compound & symmetry & theory & remark & result \\
\hline
monoclinic PdCr₂Se₄ (palladium chromium selenide) & C2/m & r²SCAN+rVV10 & - & calculated density 6.47 g/cm3; E_coh 3.91 eV per atom; density of states at the Fermi energy 0.341 per eV per atom \\
triclinic CuBi₃ intermetallic & P1̄ & r²SCAN+rVV10 & - & atomic volume 29.2 Å³ per atom \\
orthorhombic CrIr₂Ag intermetallic & Pmma & r²SCAN & - & atomic volume 14.6 Å³ per atom \\
tetragonal Mn₂Co₄SiAs (110) & I4₁/amd & r²SCAN & - & E_surf 2.00 J/m2 \\
triclinic Zn₃MoO₅ (zinc molybdenum oxide) & P1 & r²SCAN & - & computed minimum direct band gap 0.81 eV \\
tetragonal TiRuO₄ (titanium ruthenium oxide) & I4₁/a & r²SCAN & - & maximum local moment m_max 0.99 μB; μ_0M 0.00 T; magnetic energy difference ΔE = E_other − E_FM (lowest-energy other order) -144.7 meV per magnetic atom \\
monoclinic Sr₃BiO₅ (strontium bismuth oxide) & P2₁/m & r²SCAN & - & atomic volume 17.2 Å³ per atom \\
trigonal Cr₂SnTe₅ (chromium tin telluride) & P3 & r²SCAN+rVV10 & the magnetic order is undecided & net magnetization 0.72 Bohr magnetons per atom \\